LiBi in P4/mmm; WC; density of states within about 0.4 eV of the Fermi level 0.317 states/eV per atom
Fe$_3$Cu intermetallic in #221; PBEsol; density of states within about 0.4 eV of the Fermi level 1.008 states/eV per atom; spin polarisation near the Fermi level 5.06 %; shear modulus (Hill average) 84.02 GPa; Young's modulus (Hill average) 216.9 GPa; highest zone-centre vibration of the computed cell 314.9 cm⁻¹; largest spin moment on one atom 1.981 μB
HfZr3C3N in R3m, neutral C vacancy (site 2 of 3), 32-atom cell; r2SCAN; density of states within about 0.4 eV of the Fermi level 0.212 states/eV per atom
Hf$_3$As$_2$S$_3$ in #189, neutral sulfur vacancy defect, periodic cell with 24 atoms; PBE (remark: doubtful: the average over energy may be far from the value at the Fermi level itself, and can even change the other way); density of states within about 0.4 eV of the Fermi level 0.227 states/eV per atom
silver cadmium aluminum telluride AgCd$_2$AlTe$_4$ in #25, iodine replacing tellurium (next to 1 Ag, 1 Al and 2 Cd), sublattice concentration 1/16; r²SCAN+D3(BJ)-ATM; density of states within about 0.4 eV of the Fermi level 0.084 states/eV per atom
MgCu4Sn in F-43m, Bi substituting for Sn, 1 in 4; LAK; density of states within about 0.4 eV of the Fermi level 0.169 states/eV per atom
ordered Y$_5$Ge$_{1.5}$Si$_{1.5}$ in #189, neutral interstitial yttrium, periodic cell with 32 atoms; PBE; density of states within about 0.4 eV of the Fermi level 0.782 states/eV per atom
titanium tantalum silicide TiTaSi$_4$ in #22; PBEsol; density of states within about 0.4 eV of the Fermi level 0.285 states/eV per atom
YCuAsP in P4/nmm, Hf substituting for Y, 1 in 8; LDA; density of states within about 0.4 eV of the Fermi level 0.182 states/eV per atom
NiRu$_2$Al$_3$ intermetallic in #164; PW91; density of states within about 0.4 eV of the Fermi level 0.264 states/eV per atom
hafnium germanide Hf$_3$Ge$_2$ in #127, neutral interstitial hafnium, periodic cell with 40 atoms; PBE; density of states within about 0.4 eV of the Fermi level 0.520 states/eV per atom
TaSiC$_2$ in #186, aluminum replacing silicon, sublattice concentration 1/8; r2SCAN; density of states within about 0.4 eV of the Fermi level 0.286 states/eV per atom
Nb$_2$CN in #44; LAK; density of states within about 0.4 eV of the Fermi level 0.492 states/eV per atom
TiZr5N6 in P-6m2, Nb substituting for Zr (site 2 of 3), 20% Nb; PBEsol; density of states within about 0.4 eV of the Fermi level 0.318 states/eV per atom
Ti$_3$Co$_3$Ge$_2$Si in #189, arsenic replacing germanium, x_As = 25%; PBEsol; density of states within about 0.4 eV of the Fermi level 0.788 states/eV per atom; spin polarisation near the Fermi level -0.40 %
hafnium zirconium titanium nitride HfZrTi$_2$N$_4$ in #119, neutral interstitial nitrogen, periodic cell with 32 atoms; r²SCAN+SOC; density of states within about 0.4 eV of the Fermi level 0.361 states/eV per atom